r2SCAN+D3(BJ) gives trigonal ZrPtSe2Te2 (P3m1) (uniaxial strain ∥ [11-20]: +1.5%) a mean transverse strain of -0.445 %.
r2SCAN gives SrMgAg5 (I-4m2) (+0.75% uniaxial strain along [001]) a mean transverse strain of -0.200 %.
r2SCAN+D3(BJ) gives trigonal Sn2S2SeTe (P3m1) (uniaxial strain ∥ [1-100]: -1%) a mean transverse strain of 0.314 %.
r2SCAN+D3(BJ) predicts that trigonal Sn2PtS3Se3 (P3m1) (uniaxial strain ∥ [0001]: +1.2%) has a mean transverse strain of -0.103 %.
r2SCAN+D3(BJ) gives rhombohedral Ti3S3Se2Te (R3) (uniaxial strain ∥ [0001]: +1.2%) a mean transverse strain of -0.076 %.
r2SCAN+D3(BJ) predicts that trigonal Hf2Se3Te (P3m1) (uniaxial strain ∥ [1-100]: -2.25%) has a mean transverse strain of 0.429 %.
r2SCAN gives tetragonal Sc3InN4 (I4/mmm) (uniaxial strain ∥ [001]: +1%) a mean transverse strain of -0.249 %.
r2SCAN gives rhombohedral In7PAs6 (R3m) (uniaxial strain ∥ [11-20]: -1%) a mean transverse strain of 0.272 %.
r2SCAN gives tetragonal ScRhAu2 (P4/mmm) (uniaxial strain ∥ [110]: -1.5%) a mean transverse strain of 0.595 %.
r2SCAN+rVV10 predicts that trigonal Hf3Pt2SSe9 (P3m1) (uniaxial strain ∥ [1-100]: -1%) has a mean transverse strain of 0.282 %.
HSE06 predicts that tetragonal Sr2IrH5 (I4mm) (uniaxial strain ∥ [001]: +3.6%) has a mean transverse strain of -0.668 %.
r2SCAN predicts that tetragonal NbPtAl2 (P4/mmm) (uniaxial strain ∥ [001]: -0.75%) has a mean transverse strain of 0.442 %.
r2SCAN gives rhombohedral AuInS2 (R-3m) (uniaxial strain ∥ [0001]: +2%) a mean transverse strain of -0.873 %.
r2SCAN gives trigonal Hg2Mg4SeTe5 (P3m1) (uniaxial strain ∥ [11-20]: -1.6%) a mean transverse strain of 0.533 %.
r2SCAN+D3(BJ) gives γ-indium(II) selenide (uniaxial strain ∥ [1-100]: +3%) a mean transverse strain of -0.841 %.
r2SCAN+D3(BJ) gives rhombohedral tantalum disulphide (TaS2) (R-3m) (uniaxial strain ∥ [1-100]: -2.4%) a mean transverse strain of 0.467 %.
r2SCAN gives rhombohedral Mg2Cu3S4Te (R3m) (uniaxial strain ∥ [0001]: +3%) a mean transverse strain of -0.813 %.
rev-vdW-DF2 predicts that 3R-WS2 (R3m) (+2.4% uniaxial strain along [11-20]) has a mean transverse strain of -0.552 %.
r2SCAN gives rhombohedral Ge9C (R3m) (uniaxial strain ∥ [0001]: -0.8%) a mean transverse strain of 0.126 %.
r2SCAN predicts that tetragonal Mg2ScPd3 (P4/mmm) (uniaxial strain ∥ [110]: +1.5%) has a mean transverse strain of -0.462 %.
r2SCAN predicts that tetragonal Sc8Zr2ZnHg (I4/mmm) (uniaxial strain ∥ [110]: -2%) has a mean transverse strain of 0.567 %.
HSE06 predicts that rhombohedral Y2Sc2AlN5 (R3m) (uniaxial strain ∥ [1-100]: -2%) has a mean transverse strain of 0.529 %.
HSE06+D3 gives trigonal Mg2Al2Te4Se (P-3m1) (uniaxial strain ∥ [1-100]: -0.5%) a mean transverse strain of 0.117 %.
r2SCAN gives tetragonal In2SnPb (I-4m2) (uniaxial strain ∥ [010]: -2%) a mean transverse strain of 0.818 %.
r2SCAN predicts that tetragonal SnGe3Si6 (I-4m2) (uniaxial strain ∥ [110]: -1%) has a mean transverse strain of 0.273 %.
r2SCAN gives trigonal In4Al2P3Sb3 (P3m1) (uniaxial strain ∥ [11-20]: +0.8%) a mean transverse strain of -0.238 %.
HSE06 predicts that chalcopyrite CuAlSe2 (I-42d) (+2.25% uniaxial strain along [110]) has a mean transverse strain of -0.655 %.
r2SCAN predicts that rhombohedral Li2Hg2PSb (R3m) (uniaxial strain ∥ [1-100]: -0.5%) has a mean transverse strain of 0.148 %.
r2SCAN gives hexagonal molybdenum monoarsenide (MoAs) (P-6m2) (uniaxial strain ∥ [0001]: -1%) a mean transverse strain of 0.353 %.
r2SCAN predicts that tetragonal Ti2Rh (I4/mmm) (uniaxial strain ∥ [001]: -2%) has a mean transverse strain of 0.579 %.
r2SCAN predicts that Au (Fm-3m) (+0.75% uniaxial strain along [111]) (remark: doubtful: the k-mesh, or the interpolation on it, may be too coarse) has a mean transverse strain of -0.373 %.
r2SCAN predicts that tetragonal GeSi5 (I-4m2) (uniaxial strain ∥ [110]: -1%) has a mean transverse strain of 0.271 %.